DFT results

low-cristobalite SiO$_{2}$ (101) facet terminated by single silanols at 4.9/nm², surface O atom (bonded to H and Si, and to B of the adsorbate; donating an H bond to O; level with the adsorbate-free surface's top heavy atom) beside intact adsorbed BH3, 0.61 nm⁻² coverage
functional: HSE06 ΔSCF on r²SCAN+rVV10 geometries
remark: its lab check passed, but had no case like this
O 1s binding energy (referenced to the vacuum level of the adsorbate-free surface, calibrated to one measured line): 539.86 eV
binding energy offset of the oxygen 1s photoemission peak from the substrate's own peak: 1.91 eV